Computed values

When rhombohedral AuTaBr₆ (space group R3̄) (under 8 GPa) is calculated with mTASK (remark: doubtful), the hole mass (harmonic mean over directions) is 0.537 m_e.
When alpha-WCl₆ (under 3 GPa) is calculated with r²SCAN+D3(BJ), the hole mass (harmonic mean over directions) is 0.784 m_e.
When Cs2CoSeSF (space group Cm) (+1% uniaxial strain along [11-20]) is calculated with HSE06 (remark: doubtful), the hole mass (harmonic mean over directions) is 1.276 m_e.
We ran r²SCAN+D3(BJ) on orthorhombic CS₂ (space group Pbcn) and found that its hole mass (harmonic mean over directions) is 1.210 m_e.
We ran rVV10 on C2H6N10O2 (space group P-1) (-2% biaxial strain in the (001) plane) (remark: doubtful) and found that its hole mass (harmonic mean over directions) is 3.385 m_e.
When orthorhombic Sc₂S₂Te (space group Immm) (biaxially strained by +1.5% in the (001) plane) is calculated with PBEsol, the hole mass (harmonic mean over directions) is 0.259 m_e, the energy relative to the unstrained cell is 4.170 meV/atom and the mean in-plane stress, positive in tension is 1.952 GPa.
When orthorhombic MgHg₂ZnTe₄ (space group Pmm2) is calculated with SCAN, the hole mass (harmonic mean over directions) is 0.103 m_e.
We ran GAM on MgCd2Zn2O5 (space group P1) and found that its hole mass (harmonic mean over directions) is 0.637 m_e.
When triclinic C₁₁H₁₂FIN₄O₃ (space group P1) is calculated with rVV10 (remark: doubtful: the cell isn't fully relaxed), the hole mass (harmonic mean over directions) is 2.321 m_e.
We ran r²SCAN+D3(BJ) on Ga4TeSe3 (space group Cm) and found that its hole mass (harmonic mean over directions) is 0.313 m_e.
We ran r²SCAN+D4 on triclinic C₆Al₂Cl₁₀N₂S₄ (space group P1̄) (under 1 GPa) (remark: doubtful) and found that its hole mass (harmonic mean over directions) is 2.971 m_e.
When rhombohedral Pb₂STe (space group R3m) (biaxially strained by -1% in the (0001) plane) is calculated with PBEsol (remark: doubtful: the gap is so narrow that the bands may be inverted), the hole mass (harmonic mean over directions) is 0.108 m_e.